Simulation summary

When Os on Ga's site in wurtzite GaN [P63mc] (charge +3, spin 1, about C3v symmetry, nucleus: Ga with 4 N at 1.93 to 2.00 Å, 5.18 Å from the atom with the most spin) is calculated with PBEsol on HSE06 geometries (remark: the isotropic part lacks core polarization), the gallium-69 contact hyperfine constant is -1.22 MHz and the axial hyperfine coupling constant b of ⁶⁹Ga (with A∥ = a + 2b) is 0.02 MHz.